DFT results

At the SevenNet-0 (machine-learned potential) level, CsNdTi2O6 (P4/mmm) shows a lowest optical phonon at the zone centre (negative if imaginary) of -250.2 cm⁻¹.
At the PET-OMat-S (machine-learned potential) level, In3GaAsSb3 (Cm) shows a lowest optical phonon at the zone centre (negative if imaginary) of 32.48 cm⁻¹.
According to PBEsol, IrSn2 (Fm-3m) (pressurized to 3 GPa) has a lowest optical phonon at the zone centre (negative if imaginary) of 154.3 cm⁻¹.
According to PET-OMAD-S (machine-learned potential), ZrTiSi2 (Pmmn) has a lowest optical phonon at the zone centre (negative if imaginary) of -77.65 cm⁻¹.
According to PBE, zinc aluminate spinel (Fd-3m) ((001) in-plane biaxial strain of -1.5%) has a lowest optical phonon at the zone centre (negative if imaginary) of 185.4 cm⁻¹, a mean electronic relative permittivity of 3.437, a long-wavelength refractive index (mean over directions) of 1.854 and a birefringence (extraordinary less ordinary index) of 0.013. Measurements on unstrained ZnAl2O4 (gahnite, Fd-3m) find a refractive index of 1.8 (at 589 nm).
At the PBE level, AlBaHSi (P3m1) ((0001) in-plane biaxial strain of -0.5%) shows a lowest optical phonon at the zone centre (negative if imaginary) of 136.6 cm⁻¹.
At the PET-OMAD-S (machine-learned potential) level, AlBiIn2P2 (P3m1) shows a lowest optical phonon at the zone centre (negative if imaginary) of 23.40 cm⁻¹.
According to PBE+D3(BJ), SnSrTe3 (P63/mmc) has a lowest optical phonon at the zone centre (negative if imaginary) of -59.53 cm⁻¹.